First-principles data

DFT-r2SCAN predicts that the (0001) surface of Mg9Nb7O24 in R3 has a γ_surf of 1.13 J/m2.

r²SCAN+rVV10 gives RuVO₅ in P2/c, no. 13 an energy by which FM order is favored over the best competing order of -141 meV per magnetic atom.

r²SCAN+rVV10, harmonic predicts that Tm₅OsTe₄ in I4/m, no. 87 has a minimum optical phonon frequency at q = 0 (r2SCAN, imaginary given as negative) of 27 cm-1, a highest zone-centre mode frequency from r²SCAN, neglecting LO–TO splitting of 167 cm-1, an ω_min at cell-doubling q-points (r2SCAN, negative if imaginary) of -34 cm-1, a max. imag. phonon freq. (r2SCAN, listed as negative, 0 if none) of -34 cm-1 and a phonon cutoff frequency from r2SCAN of 176 cm-1.

DFT-r2SCAN predicts that ZrMoO₄ in P2₁/c, no. 14 has a heat of formation of -2.89 eV/atom.

r²SCAN+rVV10 predicts that Zr3Se5 in C2/m has a heat of formation of -1.59 eV/atom.

DFT-r2SCAN predicts that FeNi₃Sn₄ in P3̄m1, no. 164 has a volumetric mass density of 8.36 g/cc, a crystal binding energy relative to isolated atoms of 4.03 eV/atom and a Fermi-level density of states of 0.479 per eV per atom.

DFT-r2SCAN gives BaLa₅Ga₃ in P2₁/c, no. 14 a net magnetization of 0.22 μ_B/atom.

DFT-r2SCAN predicts that K₄LiSn₂N₃ in P1, no. 1 has a computed band gap E_g of 0.00 eV.

r²SCAN+U+rVV10 predicts that NiFeHfO₅ in P2₁/c, no. 14 has a heat of formation of -2.25 eV/atom.

DFT-r2SCAN gives MnAl₃Ge in P1, no. 1 (remark: the magnetic order is undecided) a maximum local moment m_max of 3.05 Bohr magnetons, a magnetization of 0.11 T, an abs((N_↑ − N_↓)/(N_↑ + N_↓)) at E_F of 0.00 % and an energy by which FM order is favored over the best competing order of -23 meV per magnetic atom.

DFT-r2SCAN gives Ca₃Y₂P₄ in Cmcm, no. 63 a net magnetization of 0.00 μ_B/atom.

DFT-r2SCAN predicts that MnAlSi₂ in Cmmm, no. 65 has a heat of formation of -0.10 eV/atom.

r²SCAN+rVV10 gives InZrSbO6 in P-1 a net magnetization of 0.00 μ_B/atom.

r²SCAN+rVV10 predicts that PtSn₃O₅ in Cm, no. 8 has a mean atomic volume of 13.0 Å³/atom.

DFT-r2SCAN gives LiAlW₂N₄ in Pnnm, no. 58 a heat of formation of -1.04 eV/atom.

PBE0 predicts that Si13CO28 in I-4 has a mean atomic volume of 14.2 Å³/atom.

r²SCAN+rVV10 predicts that GeS₃ in C2, no. 5 has a volumetric mass density of 2.87 g/cc, an energy above the lowest-energy combination of other phases of 22 meV atom⁻¹ and a crystal binding energy relative to isolated atoms of 3.60 eV/atom. Experimentally, GeS3 (amorphous) has a density of 2.5 g/cm³.

DFT-r2SCAN gives Th₂W₂O₇ in Fd3̄m, no. 227 a B_0 of 208 GPa.

DFT-r2SCAN gives NiMnTi₂N₄ in P3m1, no. 156 a mean atomic volume of 10.4 Å³/atom.

DFT-r2SCAN gives Ni3Ir7 in C2/m a maximum local moment m_max of 0.84 Bohr magnetons, a magnetization of 0.43 T, an abs((N_↑ − N_↓)/(N_↑ + N_↓)) at E_F of 10 % and an energy by which FM order is favored over the best competing order of 25 meV per magnetic atom.

r²SCAN+U predicts that Mn₂FeRuO₆ in R3̄, no. 148 has a G-modulus of 69 GPa and a Young's modulus E of 180 GPa.

r²SCAN+DMFT at 600 K, paramagnetic predicts that MgV₂Se₃ in P6₃/mmc, no. 194 has a highest DMFT-calculated instantaneous local moment along the quantization axis of 3.04 Bohr magnetons, a maximum persistent local magnetic moment along one axis in the paramagnetic state (DMFT) of 2.92 Bohr magnetons and a DMFT band gap in the paramagnetic phase of 1.5 eV.

DFT-r2SCAN predicts that Lu₂BeO₄ in C2/m, no. 12 has a volumetric mass density of 10.16 g/cc, an energy above the lowest-energy combination of other phases of 203 meV atom⁻¹ and a crystal binding energy relative to isolated atoms of 6.81 eV/atom.

DFT-r2SCAN predicts that Fe₁₁Co₂Pt₃ in Pm3̄m, no. 221 has a computed band gap E_g of 0.00 eV.

r²SCAN+rVV10 gives InGaSnGe₂Te in Pmma, no. 51 a heat of formation of -0.10 eV/atom.

r²SCAN+U+rVV10 predicts that Bi₂Ni₂O₅ in I4/mmm, no. 139 has a maximum local moment m_max of 1.64 Bohr magnetons, a magnetization of 0.00 T, an abs((N_↑ − N_↓)/(N_↑ + N_↓)) at E_F of 0.00 % and an energy by which FM order is favored over the best competing order of -43 meV per magnetic atom.

r²SCAN+U predicts that lanthanum nickel manganite in P321, no. 150 has a volumetric mass density of 6.75 g/cc.

r²SCAN+U gives ZrTiVO₆ in P2₁/c, no. 14 a heat of formation of -3.19 eV/atom.

r²SCAN+U gives Ga₃TiO₆ in C2/m, no. 12 a mean atomic volume of 10.7 Å³/atom.

r²SCAN+rVV10 gives KTl₈ScTe₆ in I4/m, no. 87 a net magnetization of 0.00 μ_B/atom.

r²SCAN+rVV10 predicts that Mn₂As₂Se₅ in P6₃/mmc, no. 194 has a maximum local moment m_max of 4.29 Bohr magnetons, a magnetization of 0.00 T and an energy by which FM order is favored over the best competing order of -87.2 meV per magnetic atom.

r²SCAN+U gives FeTiB₂O₆ in P1̄, no. 2 a volumetric mass density of 3.58 g/cc and an energy above the lowest-energy combination of other phases of 50 meV atom⁻¹.